Calculated properties

* lithium iron tungsten chloride (LiFeW₃Cl₁₂) (P2): r2SCAN+U+rVV10 theoretical density 4.43 g/cm3, energy relative to the most stable decomposition products 10 meV/atom
* sodium lanthanum telluride (NaLaTe₂) (R3̄m): DFT-r2SCAN atomic volume 34.9 Å^3/atom